Computed values

## Al with 1% Y, 200 nm grains and Σ5(310) boundaries
PBE saddle and defect formation energies results
activation energy for host-metal diffusion in the solute-covered grain boundary: 1.05 eV

## 70 nm grain size Cu–0.13% In with Σ5(310) CSL boundaries
PBE results
activation energy for host-metal diffusion in the solute-covered grain boundary: 1.08 eV
segregation energy E$_{seg}$: -0.940 eV

## Cu with 0.12% Zr, 130 nm grains and Σ5(310) boundaries
PBE results
activation energy for host-metal diffusion in the solute-covered grain boundary: 1.36 eV
segregation energy E$_{seg}$: -1.80 eV

## polycrystalline Cu containing 0.12% In (grain size 60 nm, Σ5(100) twist boundaries)
VASP (PBEsol) with Borisov's relation results
activation energy for host-metal diffusion in the solute-covered grain boundary: 1.12 eV
intragranular solute content X$_g$: 0.010 at%
segregation energy E$_{seg}$: -0.681 eV
base-10 logarithm of the lifetime in hours: 4.23

## 30 nm grain size Cu–0.39% Zr with Σ5(310) CSL boundaries
PBE results
activation energy for host-metal diffusion in the solute-covered grain boundary: 1.36 eV
segregation energy E$_{seg}$: -1.80 eV

## Cu with 0.15% Y, 60 nm grains and Σ5(100) twist boundaries
Our DFT code (PBE) with saddles results
activation energy for host-metal diffusion in the solute-covered grain boundary: 1.03 eV
intragranular solute content X$_g$: 0.029 at%
segregation energy E$_{seg}$: -1.48 eV
base-10 logarithm of the lifetime in hours: 3.36

## 200 nm grain size Al–0.1% Y with Σ5(310) CSL boundaries
PBE saddle and defect formation energies results
activation energy for host-metal diffusion in the solute-covered grain boundary: 1.05 eV